{"formula": "Mo(110) surface with a 1/2 ML (2×1) oxygen overlayer in threefold sites", "case": "surface Mo atom (bonded to O and 10 Mo, and to Cl of the adsorbate; 1.1 Å below the adsorbate-free surface's top heavy atom; one of 4 alike) beside the adsorbed product of the step TiCl4 → TiCl3* + Cl*, coverage 0.89 × 10¹⁴ cm⁻²", "xc": "r²SCAN ΔSCF on r²SCAN+rVV10 geometries", "remark": "its lab check passed, but had no case like this; the product may have lower forms", "Mo 3d5/2 binding energy (referenced to the Fermi level, calibrated to one measured line) [eV]": 228.04, "molybdenum 3d5/2 core-electron binding energy shift (ΔCEBE) from the same level in the substrate [eV]": 0.14, "Mo 3d5/2 initial-state shift vs. the substrate line [eV]": 0.31, "ΔBE_final(Mo 3d5/2) vs. substrate peak [eV]": -0.17}
{"formula": "ZrO2:Sr (Pca2₁, 3.12% cation-site substitution, 1.56% of O sites vacant for charge balance)", "case": "in-plane cell vectors of the polar phase's (111) plane scaled by 0% biaxial strain, own orientation of lowest energy, one special quasi-random Zr31SrO63 cell", "xc": "r²SCAN+rVV10", "remark": "not checked against measurements", "shortest pseudocubic lattice parameter [Å]": 5.066, "pseudocubic lattice parameter bpc, with apc ≤ bpc ≤ cpc [Å]": 5.105, "maximum pseudocubic lattice parameter [Å]": 5.281}
{"formula": "reactant complex (RC) for WCl5 + HN(CH3)2 → W(N(CH3)2)Cl4 + HCl (protolysis, gas phase)", "case": "total electron spin 1/2", "xc": "PBE0-D3(BJ)//ωB97X-D3(BJ)", "remark": "not checked against measurements; strong spin-orbit coupling is left out", "H_rel (298 K, separated reactants as zero) [kJ mol⁻¹]": -126.3}
{"formula": "Σ29 (423)[11-2] symmetric tilt grain boundary in diamond-cubic C", "xc": "DFT (r2SCAN)", "distance of closest approach between C atoms [Å]": 1.45}
{"formula": "F-43m 3C-SiC with Al impurities filling 3.12% of the Si sites (N_Al = 1.5×10²¹ cm⁻³)", "case": "non-SOC calculation, ordered array of neutral impurities, host at its undoped r2SCAN lattice constants", "xc": "DFT (r2SCAN)", "remark": "not checked against measurements", "carrier group velocity at the Fermi surface divided by that of the pristine host band, corrected for the array's zone folding": 0.95, "spectral weight of the unfolded band at the Fermi surface [%]": 86, "proportion of the band's wavefunction weight on Al sites at E = EF [%]": 2.8, "projected weight of the undoped band on the atom to be replaced, at the Fermi surface [%]": 0.8}
{"formula": "O2 adsorbed on α-cristobalite SiO2(101) with 4.9 Si-CH3 per nm²", "case": "coverage 0.61 per nm², intact", "xc": "RPBE-D3//r²SCAN+rVV10", "remark": "not checked against measurements; at best metastable, as a reacted form is lower in r2SCAN+rVV10", "electronic adsorption energy ΔE_ads, exothermic negative [eV]": -0.09}
{"formula": "gaseous trisilane (Si3H8)", "case": "Si atom (bonded to 2 H and 2 Si), isolated gas-phase molecule", "xc": "HSE06 ΔSCF on r²SCAN+rVV10 geometries", "EB(Si 2p3/2) (E_vac = 0, calibrated to one experimental line) [eV]": 106.20, "Si 2p3/2 core-level shift with respect to Si bound to 4 H atoms in gaseous SiH4 [eV]": -0.90}
{"formula": "HfO2:Gd (Pca2₁, 6.25% cation-site substitution, 1.56% of O sites vacant for charge balance)", "case": "Hf30Gd2O63 SQS (one configuration), (001) film, in-plane strain -3% biaxial, single domain, long axis labelled 1, polarization axis labelled 3 with its sense taken from the fluorite parent", "xc": "r²SCAN+rVV10", "remark": "functionals disagree widely", "frozen-ion piezoelectric constant e33 [C m⁻²]": 0.64, "e33 − e33^(0), with e33^(0) the clamped-ion term [C m⁻²]": -1.35}
{"formula": "a-Ga-Zn-O (cation ratio Ga:Zn = 1:2)", "case": "O atom (bonded to 1 Ga and 2 Zn at 1.79 to 1.93 Å), quenched structure 2, no defects", "xc": "LAK on r²SCAN geometries", "remark": "such values missed their lab check; a learned potential made the glass", "¹⁷O C_Q [MHz]": 4.38}
{"formula": "gas-phase dissociative electron attachment e⁻ + Ru(allyl)Cl(CO)3 → RuCl(CO)3 + allyl⁻", "xc": "ωB97M-V//ωB97X-D3(BJ)", "remark": "not checked against measurements", "minimum energy thermochemically required for the reaction at 0 K [eV]": 2.07}
{"formula": "gas-phase reaction AlMe(OH)2 → AlMe(OH) + OH", "xc": "ωB97M(2)//PBE0-D3(BJ)", "remark": "not checked against measurements", "bond dissociation enthalpy, ΔH_298 [kJ mol⁻¹]": 542.0}
{"formula": "amorphous Si3N4 with 4.3 NH2 and 4.3 NH per nm²", "case": "reaction C3H7Cl2Si* + H2O → C3H8Cl2OSi + H* at a full inhibitor layer of trichloro(propyl)silane (bound by Si(nPr)Cl3 + H* → SiC3H7Cl2* + HCl; 2.6 per nm²), 1.16 nm² cell", "xc": "optB88-vdW//r²SCAN+rVV10", "remark": "r2SCAN+rVV10 missed its lab check on layers' densities and losses; its edge-sharing tetrahedra may be unusually reactive; one patch of a glass that a learned potential made; the slab has a lower form", "adsorbed-product state energy with respect to the isolated reactants [eV]": -0.63, "energy of the separated products relative to the separated reactants [eV]": 0.39, "E_des of the gaseous product [eV]": 1.02}
{"formula": "gaseous CHBr3⁺", "case": "doublet, rearranged, cation of: tribromomethane", "xc": "ωB97X-D3(BJ)", "stockholder (Hirshfeld) charge on C [e]": -0.01, "stockholder (Hirshfeld) charge on H [e]": 0.11, "least positive bromine partial atomic charge (Hirshfeld) [e]": 0.17, "most positive bromine Hirshfeld atomic charge [e]": 0.37, "C Hirshfeld spin population": 0.02, "H Hirshfeld spin population": 0.00}
{"formula": "gas-phase dissociation In(CH2Ph)Cl2 → In(CH2Ph)Cl + Cl", "xc": "ωB97M-V//ωB97X-D3(BJ)", "remark": "not checked against measurements", "bond dissociation energy D_0 [eV]": 3.82}
{"formula": "Ti2N", "sg": "P42/mnm", "case": "F migration by the interstitial mechanism, at the highest saddle for diffusion in three dimensions, F next to 4 Ti and 3 N", "xc": "DFT (r2SCAN)", "lower local-mode energy ħω_⊥ of fluorine transverse to the path (frozen host) [meV]": 71, "ħω of F (stiffer of two modes perpendicular to the path, fixed host) [meV]": 84}
{"formula": "gas-phase reaction Hf(CH3O)(MeCp)2(CH3) + HOSiH2OSiH2OH → Hf(OSiH2OSiH2OH)(CH3O)(MeCp)2 + CH4", "case": "second reactant: a molecular model of a pair of neighbouring silanols; surface modeled: silica", "xc": "ωB97X-D3(BJ)", "r(Hf–O) for the bond formed in the first product [Å]": 1.99, "Mayer bond order of the first product's new hafnium–oxygen bond": 0.92, "net atomic charge of Hf in the first product by Hirshfeld partitioning [e]": 0.64, "H-C distance (new bond, second product) [Å]": 1.10, "MBO of the newly formed H–C bond in product 2": 1.00}
{"formula": "Al2O3 on In3GaZn2O8 (both amorphous)", "case": "added N atom (bonded to 4 Al at 1.80 to 1.99 Å; 5.3 Å into the amorphous Al2O3 from the interface) at an O vacancy with added N (charge -1; 5.3 Å into the amorphous Al2O3 from the interface) in a stack", "xc": "r²SCAN ΔSCF on HSE06 geometries", "remark": "atoms' shifts narrowly missed their lab check; one small model of the interface", "N 1s binding energy relative to the valence band maximum of amorphous In3GaZn2O8, calibrated to one measured peak [eV]": 393.54}
{"formula": "wurtzite GaN", "case": "Cu substituting for Ga, total magnetization (μB): 2 for q = 0, 1 for q = -1", "xc": "DD-r²SCAN", "remark": "such barriers missed their lab check, and real ones can be far lower", "Eb (Marcus), electron capture, q = 0 [eV]": 2.18, "Marcus activation energy for hole capture by the defect in charge state -1 [eV]": 0.37}
{"formula": "ZnO:S (wurtzite, 4.17% of anion sites substituted)", "case": "relaxed lattice, Zn48O46S2 simulation cell", "xc": "hybrid DFT (HSE06)", "remark": "this method missed its lab check", "theoretical energy gap (counting any defect levels) [eV]": 2.43}
{"formula": "zinc-blende InAs", "sg": "F-43m", "case": "interstitial B", "xc": "r²SCAN+rVV10", "boron Bader net charge at a total defect charge of +3 [e]": 0.13, "boron Bader net charge at a total defect charge of +1 [e]": -0.27}
{"formula": "amorphous In-Ga-Zn oxide (In:Ga:Zn = 1:2:1)", "case": "O atom (neighbours Ga at 1.83 Å (which has 4 O), Zn at 1.95 Å (4 O), In at 2.21 Å (6 O), Zn at 2.26 Å (4 O); 2.95 Å from the defect) at an O vacancy (charge 0; the missing O was bonded to 1 In, 1 Ga and 1 Zn; nearest metals Ga at 1.6 Å, Zn at 1.8 Å, In at 2.0 Å, Zn at 3.4 Å and Ga at 3.5 Å)", "xc": "LAK with a full core hole on r²SCAN geometries", "remark": "such values missed their lab check; a learned potential made the glass", "O K-edge XAS onset shift vs. the same atom in the defect-free structure [eV]": -0.12, "defect-induced shift of the same atom's O K-edge absorption centroid [eV]": 0.02}
{"formula": "beta-Ga2O3", "case": "C substituting for O, 4i site, CN = 3 (Ga), d_avg = 1.87 Å, optimal growth limit for incorporation, with μ_C − μ_C(elemental) = 0 eV and μ_O − μ_O(elemental) = -3.37 eV", "xc": "r²SCAN with HSE06 band edges", "remark": "not checked against measurements", "formation energy E_f of the defect with charge +3 for a Fermi level at the top of the valence band [eV]": -2.06, "formation energy E_f of the defect with charge +2 for a Fermi level at the top of the valence band [eV]": -0.29, "formation energy E_f of the defect with charge +1 for a Fermi level at the top of the valence band [eV]": 1.54, "formation energy E_f of the defect with charge 0 for a Fermi level at the top of the valence band [eV]": 3.50, "formation energy E_f of the defect with charge -1 for a Fermi level at the top of the valence band [eV]": 6.94, "formation energy E_f of the defect with charge -2 for a Fermi level at the top of the valence band [eV]": 11.94}
{"formula": "gaseous Si(CH2tBu)(OMe)3", "xc": "PBE0-D3(BJ)", "r(Si-C) between the central atom and the ligand [Å]": 1.860, "closest Si-O separation between the central atom and its ligands [Å]": 1.632, "maximum Si-O distance between the central atom and its ligands [Å]": 1.643, "intrinsic atomic orbital partial charge on the central silicon [e]": 1.67, "net Bader charge on the Si center [e]": 3.16}
{"formula": "decomposition of adsorbed CNC(CH2)NC to adsorbed CH2CNC and adsorbed CN on Co/Si-terminated CoSi(100)", "xc": "RPBE//rev-vdW-DF2", "reaction barrier measured from the adsorbed reactant [eV]": 1.50}
{"formula": "Al3Ti", "sg": "I4/mmm", "case": "Ni substituting for Al, Al site (2b) in the TiAl3-type structure", "xc": "RPBE", "remark": "not checked against measurements; it's magnetic in only some functionals", "formation energy relative to the most stable Ni site in the extreme Al-rich limit, where a native defect has zero formation energy [eV]": 1.98, "formation energy relative to the most stable Ni site in the extreme Ti-rich limit, where a native defect has zero formation energy [eV]": 0.58, "defect formation energy relative to the lowest-energy Ni site, with chemical potentials halfway between their extremes [eV]": 0.78}
{"formula": "Rh", "sg": "Fm-3m", "case": "vacancy-mediated jump of one Ti solute atom into an adjacent vacant Rh site, jump vector (0, 0.5, 0.5) in fractional coordinates, jump length 2.69 Å", "xc": "RPBE", "remark": "not checked against measurements", "activation barrier for the jump [eV]": 1.03}
{"formula": "amorphous WO3, OH coverage 4.1 nm⁻² (native WOx model)", "case": "reaction Ru(dmbd)(CO)3 → Ru(dmbd)(CO)2* + CO (Ru(dmbd)(CO)3 = tricarbonyl(2,3-dimethylbutadiene)ruthenium), surface cell area 1.46 nm², p = 10 Pa", "xc": "transition-state theory on r²SCAN+rVV10", "remark": "this method missed its lab check on sticking probabilities; a lower path may exist; one patch of a glass that a learned potential made", "lg(r_net / s⁻¹) per site, competing pathways excluded, T = 150 °C": -10.8, "lg(r_net / s⁻¹) per site, competing pathways excluded, T = 250 °C": -8.9, "lg(r_net / s⁻¹) per site, competing pathways excluded, T = 350 °C": -7.6, "lg(r_net / s⁻¹) per site, competing pathways excluded, T = 450 °C": -6.6}
{"formula": "breaking of the Sn-O bond in a cluster model of SnO2, Sn(OH)2F-OSn(OH)3, by HF with H3O⁺ participation in the aqueous phase", "case": "microsolvated by 3 additional H2O, c(preassociated etchant) = 1 mol/L, entering ligand first adds to the metal center", "xc": "LC-ωPBE-D3(BJ)/SMD//B3LYP-D4", "remark": "this method missed its lab check; includes the metal's uptake of water; the metal may hold too few waters; forms with a further bridge, which can be much lower, were left out", "G(reactant complex) − G(separated reactants) at 25 °C [kJ mol⁻¹]": -100.6, "ΔG for forming the first intermediate, with the bond unbroken and a new non-water ligand on the metal, from the separate reactants at 25 °C [kJ mol⁻¹]": -159.1, "Gibbs free energy of the second intermediate (bond intact, new non-water ligand on the metal) relative to the separated reactants at 25 °C [kJ mol⁻¹]": -96.3, "Gibbs free energy of TS3 (Sn-O bond cleavage) relative to the separated reactants at 25 °C [kJ mol⁻¹]": -93.5, "G_rel of the product complex (25 °C, reference: infinitely separated reactants) [kJ mol⁻¹]": -139.3}
{"formula": "gaseous [Sc(nPr)3]2", "xc": "PBE0-D3(BJ)", "closest Sc-C separation between the central atom and its ligands [Å]": 2.197, "maximum Sc-C distance between the central atom and its ligands [Å]": 2.364, "intrinsic atomic orbital partial charge on the central scandium [e]": 1.28, "net Bader charge on the Sc center [e]": 1.87, "interatomic distance between the two central atoms [Å]": 3.071}
{"formula": "monoclinic (P21/c) HfO2 with Gd on 12.5% of the cation sites and compensating vacancies on 3.12% of the O sites", "case": "clamped to the polar phase's (001) plane at 0% biaxial strain, in its own lowest orientation, one quasi-random Hf28Gd4O62 cell", "xc": "r²SCAN+rVV10", "volumetric mass density [g/cc]": 9.841, "effective polar optical phonon frequency [cm-1]": 335}
{"formula": "RuAl", "sg": "Pm-3m", "case": "W substituting for Ru, rich limits from the elemental reference phases or the onset of spontaneous vacancy formation, neglecting secondary compound phases", "xc": "PBEsol on r²SCAN geometries", "remark": "not checked against measurements", "E_sol(W), Ru-rich, μ_W = E_bulk(W) [eV]": 1.45, "E_sol(W), Al-rich, μ_W = E_bulk(W) [eV]": 0.20}
{"formula": "amorphous In-Ga-Zn-O (In:Ga:Zn = 4:2:3)", "case": "In atom (bonded to 6 O; 3.25 Å from the defect) at interstitial H (charge -1; as H on metal; nearest metals Zn at 1.6 Å, In at 1.9 Å, In at 2.4 Å, In at 3.1 Å and In at 3.2 Å)", "xc": "DFT (r2SCAN)", "remark": "not checked against measurements; a learned potential made the glass; usually not the lowest form at this charge; includes a lasting rearrangement of the glass; without the cell's charged background, about 0.2 eV higher per unit of positive charge; with the core hole its sign may differ", "initial-state contribution to the In 1s binding energy shift from the average over In atoms in the defect-free film [eV]": -0.61, "initial-state In 1s core-level binding energy shift relative to the same atom in the defect-free structure [eV]": -0.06}